Simulation summary

With r2SCAN+rVV10, we obtain for perovskite BaZrO3 with 1 Zr vacancy and 2 O vacancies in 8 formula units (lowest arrangement found, stress-free, space group Pm) (remark: not checked against measurements) an effective coordination number of Zr of 5.6, a largest displacement of Zr from its ideal site of 0.17 Å and a largest displacement of O from its ideal site of 0.27 Å. With r2SCAN+rVV10, we obtain for a periodic (100) heterostructure of rutile-structured TiO2 and ZrO2 (7 and 1 cation planes in turn, stress-free, space group P2) (remark: not checked against measurements; the rutile cell can't hold a distortion that may lower it) an effective coordination number of Zr of 6, a largest displacement of Zr from its ideal site of 0.00 Å and a largest displacement of O from its ideal site of 0.16 Å.